crystal & case & method & remark & log10 of the reactive sticking coefficient at 300 °C, neglecting site blocking by the layer \\
\hline
reaction Mo(CH2CHCH2)Cp(CO)2* → Mo(CH2CHCH2)Cp(CO)* + CO* on Mo(110) precovered with 11.4 H per nm² & surface cell area 1.75 nm² & harmonic transition-state theory on r2SCAN+rVV10//rev-vdW-DF2 & the same calculation in rev-vdW-DF2 missed its lab check on clean surfaces' barriers; no saddle, as the path falls straight to the products; may be too fast, as any rise to the separated fragments isn't counted & 0.0 \\
reaction Ru(EtCp)2* → Ru(cyclo[C(CHCH3)CHCHCHCH])(EtCp)* + H* on Ru(0001) precovered with 7.5 O per nm² & surface cell area 1.59 nm² & harmonic transition-state theory on optB88-vdW//rev-vdW-DF2 & the same calculation in rev-vdW-DF2 missed its lab check on clean surfaces' barriers; the barrier may be too high, as the path starts above the reactants' lowest state; any barrier to entering the layer is left out; may be too fast, as any rise to the separated fragments isn't counted & -0.2 \\
HCl(ads) → Cl(ads) + H(ads) on Rh(111) at 6.0 nm⁻² I precoverage & surface cell area 1.01 nm² & harmonic transition-state theory on rev-vdW-DF2 & this method missed its lab check on clean surfaces' barriers; any barrier to entering the layer is left out & -0.2 \\